antiparallel bilayer of ZrS2 on GaSe with its upper layer shifted 5/6 of the cell's long diagonal from AbbA AcB stacking, sites lettered from the bottom, anions in capitals, strained to a common lattice, AbbA BaC is at 1/3 by r2SCAN+rVV10 (remark: not checked against measurements) → energy relative to AbbA BaC stacking 33.68 meV per unit cell, interlayer spacing between the facing atomic planes 3.476 Å, electrostatic potential step (vacuum above minus below) -108.8 mV
antiparallel bilayer of SnS2 on GaSe midway between AbbA BaC and AbbA CbA stacking, stacking notation starts at the bottom, capitals mark anions, common in-plane lattice imposed on the layers by r2SCAN+rVV10 (remark: not checked against measurements) → energy relative to AbbA BaC stacking 15.74 meV per unit cell, interlayer spacing between the facing atomic planes 3.300 Å, electrostatic potential step (vacuum above minus below) -54.9 mV
antiparallel bilayer of HfSe2 on GaSe with its upper layer shifted 1/6 of the cell's long diagonal from AbbA AcB stacking, sites lettered from the bottom, anions in capitals, strained to a common lattice, AbbA BaC is at 1/3 by r2SCAN+rVV10 (remark: not checked against measurements) → energy relative to AbbA BaC stacking 36.96 meV per unit cell, interlayer spacing between the facing atomic planes 3.583 Å, electrostatic potential step (vacuum above minus below) -70.3 mV
antiparallel SnSe₂/GaSe heterobilayer with AbbA AcB stacking (SnSe₂ on top), stacking notation starts at the bottom, capitals mark anions, common in-plane lattice imposed on the layers by DFT-LDA (remark: not checked against measurements) → energy relative to AbbA BaC stacking 67.26 meV per unit cell, interlayer spacing between the facing atomic planes 3.747 Å, electrostatic potential step (vacuum above minus below) -56.4 mV
antiparallel PtSe₂/GaSe heterobilayer with AbbA AcB stacking (PtSe₂ on top), stacking notation starts at the bottom, capitals mark anions, common in-plane lattice imposed on the layers by DFT-LDA (remark: not checked against measurements) → energy relative to AbbA BaC stacking 68.66 meV per unit cell, interlayer spacing between the facing atomic planes 3.733 Å, electrostatic potential step (vacuum above minus below) -93.7 mV